First-principles data

r2SCAN meta-GGA predicts that ordered InP0.5As0.5 (110) in P4/mmm (slab thickness = 13.9 Å) has a density of states within about 0.2 eV of the Fermi energy of 0.600 states/eV per atom.
rVV10 predicts that a freestanding sheet of VSCl in C2/m (1 ML) has a density of states within about 0.2 eV of the Fermi energy of 0.461 states/eV per atom, a spin polarization P close to the Fermi level of -45.35 % and a max. atomic spin moment ms of 0.460 Bohr magnetons.
r2SCAN+SOC predicts that Y2RhZn6 (11-20) in P-3m1 (slab thickness = 11.1 Å) has a density of states within about 0.2 eV of the Fermi energy of 0.581 states/eV per atom.
HSE12s+SOC predicts that InTeS (001) in Cmcm (slab thickness = 14.2 Å) has a density of states within about 0.2 eV of the Fermi energy of 0.266 states/eV per atom.
r2SCAN meta-GGA predicts that a (110) film of Nb5Pd4As4 (about 7 Å thick) has a density of states within about 0.2 eV of the Fermi energy of 0.424 states/eV per atom.
TM predicts that the (010) surface of Sn6AsTe3S2 in C2/m (19.1 Å film) has a density of states within about 0.2 eV of the Fermi energy of 0.322 states/eV per atom.
MS1 predicts that the (110) surface of tetragonal CeC2 in I4/mmm (7.9 Å film) (remark: doubtful: the average over energy may be far from the value at the Fermi level itself, and can even change the other way) has a density of states within about 0.2 eV of the Fermi energy of 1.687 states/eV per atom.
DFT-LDA predicts that the (110) surface of Mg4ScRh5 in P4/mmm (6.6 Å film) has a density of states within about 0.2 eV of the Fermi energy of 0.942 states/eV per atom.
r2SCAN meta-GGA predicts that Zr3Cr2N5 (100) in C2/m (slab thickness = 17.5 Å) has a density of states within about 0.2 eV of the Fermi energy of 0.224 states/eV per atom, a spin polarization P close to the Fermi level of -19.51 % and a max. atomic spin moment ms of 3.121 Bohr magnetons.
PBEsol+D3 gives SnGe2 (001) in I4_1/amd (18.0 Å thick hydrogen-passivated film) a density of states within about 0.2 eV of the Fermi energy of 0.043 states/eV per atom.
r2SCAN-L predicts that PdTe5 (100) in P2/m (slab thickness = 20.3 Å) has a density of states within about 0.2 eV of the Fermi energy of 0.502 states/eV per atom.
r2SCAN meta-GGA predicts that the (11-20) surface of NiAgCu2 in R3m (3.9 Å film) has a density of states within about 0.2 eV of the Fermi energy of 0.464 states/eV per atom and a max. atomic spin moment ms of 0.743 Bohr magnetons.